Simulation summary

We ran r2SCAN meta-GGA on In$_{8}$N$_{2}$As$_{4}$BiSb [Cm] and found that its average distance d$_{avg}$ from Sb to the 4 nearest atoms is 2.804 angstrom and its average distance d$_{avg}$ from Bi to the 4 nearest atoms is 2.864 angstrom.
When Ti$_{3}$Ag$_{4}$ [I4/mmm] is calculated with DFT (PBEsol), the N(E) within ~0.4 eV of E$_{F}$ is 0.659 states/eV per atom, the spin polarization around the Fermi energy is 8.01 % and the maximum spin magnetic moment on a single atom is 0.497 Bohr magnetons.